First-principles data

Formula	Space group	System	Theory	Remark	Result	measured
Ta2WSi6	-	(001) film, about 13 Å thick ({0001} on the underlying hexagonal axes), with V for the outermost Ta	revPBE	-	N(E) within ~0.2 eV of EF 0.554 states/eV per atom; spin polarization ratio near the Fermi energy -17.19 %; maximum local spin moment 1.052 μB	-
La2C3	I-43d	neutral C interstitial, 40-atom cell	PBE	-	N(E) within ~0.4 eV of EF 0.522 states/eV per atom	-
LiPd₂Sn	-	thin (110)-oriented layer, ca. 9 Å thick	PBE	-	a-axis lattice constant 4.491 Å; length of lattice vector b 6.352 Å; mean distance to the closest neighbouring atom 2.671 Å; geometric thickness (center to center of the outermost atoms) 7.006 Å	-
Hg₂As₃I	C2/c	(001) face, t_film = 4.2 Å	PBE	-	ionization energy 5.04 eV	-
W2C	P-31m	Ti substituting for W, 5.56% Ti	PBE	-	N(E) within ~0.4 eV of EF 0.511 states/eV per atom	-
LiAlCo₄Se₈	F4̄3m	neutral antisite lithium on the cobalt sublattice, 28-atom cell, μi = μi(pure element)	MACE-MPA-0 (machine-learned potential)	-	ΔEf -0.43 eV	-
TaVC₂	R3̄m	substitutional tungsten impurity at the tantalum site, 1 out of 7	PBEsol	-	N(E) within ~0.4 eV of EF 0.431 states/eV per atom	-
wurtzite InSb	P6₃mc	(101̄0) face, t_film = 4.0 Å	PBEsol+D3(BJ)	-	calculated electronic band gap 1.18 eV	bulk InSb (zincblende, F-43m): band gap 0.18 eV (298 K)
LiScO₂	P4₁2₁2	(001) face, t_film = 4.9 Å	rSCAN	-	calculated Eg (direct) 3.645 eV	-
γ-CuBr	-	substitutional manganese impurity at the copper site, 1 out of 16	PBEsol	doubtful: the moment doesn't fit the electron count, so bands are partly filled on this k-mesh	total magnetic moment per cell 4.741 μB; maximum local spin moment 3.910 μB	-
TiMoGe₂Si₂	C2	(100) face, t_film = 8.4 Å	PBEsol	-	work function Φ 4.44 eV	-
AlBN₂	Cm	(010) face, t_film = 8.2 Å	optB88-vdW	-	ionization energy 5.04 eV	-